Compound & Symmetry & Case & Functional & Remark & Result \\
\hline
hexagonal FeZr$_{5}$Sb$_{3}$ & P6$_{3}$/mcm & $\mathrm{Ni_{Fe}}$, on 1 of 4 sublattice sites & DFT-PBEsol & - & substitutional energy -0.89 eV \\
B2BaMgO5 & C2, monoclinic & barium-site rubidium (Rb_Ba), 1 of 6 replaced & DFT-PBEsol & - & substitutional energy 4.87 eV \\
hexagonal Ti$_{4}$SbN$_{2}$S & P$\bar{6}$m2 & - & DFT-r2SCAN & - & theoretical bandgap 0.00 eV \\
tetragonal SnIn$_{2}$Au$_{4}$Sb & I4/mmm & (100) slab, slab thickness = 11.2 Å & DFT-r2SCAN & doubtful & N(E) within ~0.2 eV of E$_{F}$ 0.427 states/eV per atom \\
tetragonal Sn$_{2}$Ca$_{4}$N & I4$_{1}$/amd & (001) slab, slab thickness = 21.5 Å & PET-OMAD-S (machine-learned potential) & - & surface energy σ 0.63 J m-2 \\
AlNaP$_{2}$Se$_{6}$ & - & $\mathrm{V_{Al}}^{0}$ in a sheet, relative to the pure elements, supercell of 40 atoms & WC & doubtful: it includes the strain energy of another functional's geometry & formation energy 5.17 eV \\
orthorhombic Al$_{4}$CuRu$_{4}$Nb & Amm2 & $\mathrm{Al_{Ru}}^{0}$ (next to 4 Al, 4 Nb and 6 Ru), periodic cell with 40 atoms & r²SCAN+SOC & - & N(E) within ~0.4 eV of E$_{F}$ 0.333 states/eV per atom \\
tetragonal IrCs$_{2}$ClBr$_{5}$ & I4mm & (100) slab, slab thickness = 14.7 Å & DFT-HSE06 & - & ionization energy 6.89 eV \\
orthorhombic Zn$_{6}$AgPt$_{5}$ & Cmmm & (010) slab, slab thickness = 12.0 Å & DFT-HSE06 & - & theoretical bandgap 0.00 eV \\
tetragonal Ag$_{5}$Sc$_{4}$Mg & P4/mmm & (110) slab, slab thickness = 9.4 Å & DFT-HSE06 & - & N(E) within ~0.2 eV of E$_{F}$ 0.666 states/eV per atom \\
Ta4Mn5Al & P4/mmm & neutral Ta vacancy (8-fold site), 40-atom cell & r²SCAN+rVV10 & - & N(E) within ~0.4 eV of E$_{F}$ 0.598 states/eV per atom; degree of spin polarisation around E$_{F}$ -27.94 %; total spin moment m$_{s}$ of the cell 17.74 μ_B; max. atomic spin moment m$_{s}$ 2.713 μ_B \\
monoclinic MoWS$_{2}$Te$_{2}$ & Pm & $\mathrm{W_{Mo}}^{0}$ (site 1 of 2), relative to the pure elements, supercell of 24 atoms & DFT-HSE06 & doubtful: it includes the strain energy of another functional's geometry & formation energy 0.45 eV \\